Calculated properties

| Crystal | Space group | Method | Formation energy [eV per atom] |
|---|---|---|---|
| Ba$_2$IrSr$_6$ | Fm$\bar{3}$m, No. 225 | r²SCAN | -0.12 |